{"formula": "Sc2InSb", "sg": "R-3m", "xc": "OFR2", "calculated band gap [eV]": 0.00}
{"formula": "ZnCdSi2As4", "sg": "I-4, no. 82", "case": "+2% biaxial strain in the (100) plane", "xc": "TPSS", "calculated band gap [eV]": 0.83}